Simulation summary

When Cd5Mn2Fe8Ga6S28 (space group I-42m) is calculated with r2SCAN (remark: the magnetic order is undecided), the highest magnetic moment on any atom is 4.05 μ_B, the magnetic polarization J is 0.11 T and the energy of the lowest non-ferromagnetic order relative to the ferromagnetic state is -463 meV per magnetic atom. We ran r²SCAN+U on VAs<sub>2</sub>O<sub>5</sub> (space group Cmc2<sub>1</sub>) and found that its highest magnetic moment on any atom is 0.68 μ_B, its magnetic polarization J is 0.00 T and its energy of the lowest non-ferromagnetic order relative to the ferromagnetic state is -16 meV per magnetic atom. When ZnFeAl<sub>2</sub>Te<sub>6</sub> (space group P2) is calculated with r²SCAN+rVV10, the highest magnetic moment on any atom is 3.15 μ_B, the magnetic polarization J is 0.01 T, the unsigned degree of spin polarisation at E<sub>F</sub> is 3 % and the energy of the lowest non-ferromagnetic order relative to the ferromagnetic state is -62 meV per magnetic atom. We ran r²SCAN+U on BaVSi<sub>2</sub>O<sub>6</sub> (space group I4/m) (remark: the magnetic order is undecided) and found that its highest magnetic moment on any atom is 1.75 μ_B and its magnetic polarization J is 0.00 T. When NaSr<sub>3</sub>Ti<sub>2</sub>V<sub>2</sub>N<sub>8</sub> (space group P4mm) is calculated with r2SCAN, the highest magnetic moment on any atom is 0.24 μ_B, the magnetic polarization J is 0.00 T, the unsigned degree of spin polarisation at E<sub>F</sub> is 0.00 % and the energy of the lowest non-ferromagnetic order relative to the ferromagnetic state is -15 meV per magnetic atom. We ran r2SCAN on Ba<sub>3</sub>Gd<sub>2</sub>O<sub>7</sub> (space group I4/mmm) (remark: the magnetic order is undecided) and found that its highest magnetic moment on any atom is 6.61 μ_B, its magnetic polarization J is 0.65 T, its unsigned degree of spin polarisation at E<sub>F</sub> is 100 % and its energy of the lowest non-ferromagnetic order relative to the ferromagnetic state is 2 meV per magnetic atom. We ran r2SCAN on Nb<sub>6</sub>Mn<sub>6</sub>ZnGaSi<sub>4</sub> (space group C2/m) and found that its highest magnetic moment on any atom is 2.85 μ_B, its magnetic polarization J is 0.00 T, its unsigned degree of spin polarisation at E<sub>F</sub> is 0.00 % and its energy of the lowest non-ferromagnetic order relative to the ferromagnetic state is -114 meV per magnetic atom. We ran r2SCAN on Co<sub>4</sub>Rh<sub>5</sub>Pt (space group Amm2) and found that its highest magnetic moment on any atom is 2.24 μ_B, its magnetic polarization J is 1.13 T, its unsigned degree of spin polarisation at E<sub>F</sub> is 35 % and its energy of the lowest non-ferromagnetic order relative to the ferromagnetic state is 64 meV per magnetic atom. We ran r²SCAN+rVV10 on tetragonal InNbRuS₅ (space group I4₁/amd, tetragonal) (remark: the magnetic order is undecided) and found that its highest magnetic moment on any atom is 0.28 μ_B, its magnetic polarization J is 0.00 T, its unsigned degree of spin polarisation at E<sub>F</sub> is 0.00 % and its energy of the lowest non-ferromagnetic order relative to the ferromagnetic state is 0.0 meV per magnetic atom. We ran r²SCAN+U+rVV10 on Co<sub>3</sub>ZrO<sub>5</sub> (space group P2<sub>1</sub>/c) and found that its highest magnetic moment on any atom is 2.58 μ_B, its magnetic polarization J is 0.00 T and its energy of the lowest non-ferromagnetic order relative to the ferromagnetic state is -54 meV per magnetic atom. We ran r²SCAN+U on CoTeO<sub>4</sub> (space group I4<sub>1</sub>md) and found that its highest magnetic moment on any atom is 2.58 μ_B, its magnetic polarization J is 0.00 T, its unsigned degree of spin polarisation at E<sub>F</sub> is 0.00 % and its energy of the lowest non-ferromagnetic order relative to the ferromagnetic state is -15 meV per magnetic atom. When GeVO(PO<sub>4</sub>) (space group P-1) is calculated with r²SCAN+U, the highest magnetic moment on any atom is 1.54 μ_B, the magnetic polarization J is 0.00 T and the energy of the lowest non-ferromagnetic order relative to the ferromagnetic state is -1 meV per magnetic atom. When Bi<sub>3</sub>NiO<sub>6</sub> (space group P6<sub>3</sub>/mcm) is calculated with r²SCAN+U+rVV10 (remark: the magnetic order is undecided), the highest magnetic moment on any atom is 1.67 μ_B, the magnetic polarization J is 0.18 T, the unsigned degree of spin polarisation at E<sub>F</sub> is 40 % and the energy of the lowest non-ferromagnetic order relative to the ferromagnetic state is 3 meV per magnetic atom. When Cu<sub>15</sub>O<sub>12</sub>(AsO<sub>4</sub>)<sub>2</sub> (space group P-1) is calculated with HSEsol, the highest magnetic moment on any atom is 0.77 μ_B and the magnetic polarization J is 0.00 T. We ran r²SCAN+U+rVV10 on Cu<sub>2</sub>CoSbO<sub>5</sub> (space group C2/m) and found that its highest magnetic moment on any atom is 2.62 μ_B, its magnetic polarization J is 0.00 T and its energy of the lowest non-ferromagnetic order relative to the ferromagnetic state is -9 meV per magnetic atom. We ran r2SCAN on Mn<sub>22</sub>CoB<sub>6</sub> (space group Fm-3m) and found that its highest magnetic moment on any atom is 3.56 μ_B, its magnetic polarization J is 0.30 T, its unsigned degree of spin polarisation at E<sub>F</sub> is 29 % and its energy of the lowest non-ferromagnetic order relative to the ferromagnetic state is -224.7 meV per magnetic atom.